Sc2MgPd5 [Pbam] by r²SCAN → 3d orbital population per Sc atom (occupied states) 1.7, EF-referenced center of mass of the occupied Sc 3d partial DOS -3.35 eV, 4d orbital population per Pd atom (occupied states) 9.4, EF-referenced center of mass of the occupied Pd 4d partial DOS -3.84 eV
Mg2VRh3 [Cmmm] by r²SCAN → 3d orbital population per V atom (occupied states) 3.7, EF-referenced center of mass of the occupied V 3d partial DOS -2.95 eV, 4d orbital population per Rh atom (occupied states) 8.6, EF-referenced center of mass of the occupied Rh 4d partial DOS -2.94 eV
rubidium strontium uranium oxide (Rb₄Sr₃UO₈) [#166] by r²SCAN → 4p orbital population per Rb atom (occupied states) 5.9, DOS-weighted average of E − E_VBM over occupied Rb 4p states -11.13 eV, 6d orbital population per U atom (occupied states) 1.7, DOS-weighted average of E − E_VBM over occupied U 6d states -3.69 eV, 5f orbital population per U atom (occupied states) 2.4, DOS-weighted average of E − E_VBM over occupied U 5f states -2.66 eV
CoNi2ZnN [P4/mmm] by r²SCAN → 2p orbital population per N atom (occupied states) 4.4, EF-referenced center of mass of the occupied N 2p partial DOS -7.08 eV
PbThCl14 [P1] by r2SCAN+rVV10 → 6s orbital population per Pb atom (occupied states) 1.3, DOS-weighted average of E − E_VBM over occupied Pb 6s states -8.18 eV, 6p orbital population per Pb atom (occupied states) 1.6, 6d orbital population per Th atom (occupied states) 2.0, 5f orbital population per Th atom (occupied states) 0.6, DOS-weighted average of E − E_VBM over occupied Th 5f states -1.39 eV
lithium actinium magnesium selenide (LiAcMgSe₃) [#11] by r²SCAN → 6d orbital population per Ac atom (occupied states) 1.8, 5f orbital population per Ac atom (occupied states) 0.5, DOS-weighted average of E − E_VBM over occupied Ac 5f states -2.68 eV, 4p orbital population per Se atom (occupied states) 5.0, DOS-weighted average of E − E_VBM over occupied Se 4p states -1.79 eV
calcium nickel copper arsenide (Ca₂Ni₃CuAs₄) [#115] by r²SCAN → 4p orbital population per As atom (occupied states) 4.1, EF-referenced center of mass of the occupied As 4p partial DOS -3.96 eV
Ba2Pd7Al12 [P-6] by r²SCAN → 5p orbital population per Ba atom (occupied states) 5.9, EF-referenced center of mass of the occupied Ba 5p partial DOS -13.15 eV, 4d orbital population per Pd atom (occupied states) 9.3, EF-referenced center of mass of the occupied Pd 4d partial DOS -3.90 eV, 3p orbital population per Al atom (occupied states) 2.2, EF-referenced center of mass of the occupied Al 3p partial DOS -3.42 eV